La3AsPO [P21/m] | r²SCAN+rVV10 | cell volume per atom 27 Å³/atom